Computed values

Q: What does r2SCAN give for Sr4AlTi3O12 (Im-3m)?
A: The volumetric mass density is 5.06 g cm⁻³, the decomposition energy (negative if stable) is 25 meV/atom, the E_coh is 6.25 eV atom⁻¹ and the DOS at the Fermi level is 0.29 per eV per atom.

Q: What does r2SCAN give for tetragonal Rb2TaNbO6 (P4mm)?
A: The volumetric mass density is 6.60 g cm⁻³, the decomposition energy (negative if stable) is 27 meV/atom and the E_coh is 6.06 eV atom⁻¹.